Simulation summary

r2SCAN+rVV10 predicts that the (001) surface of ScHg2Sn [I4/mmm] (remark: perhaps lowered by a distortion) has a surface energy of 0.79 J/m².

r²SCAN gives a (111)-oriented surface of cubic Sn3FeCa [Pm-3n] a surface energy of 0.76 J/m².

r²SCAN predicts that a (111)-oriented surface of orthorhombic MnMo [Cmme] has a surface energy of 2.40 J/m².

r²SCAN predicts that a (211)-oriented surface of monoclinic Ti2GaSbO8 [P2/c] has a surface energy of 1.23 J/m².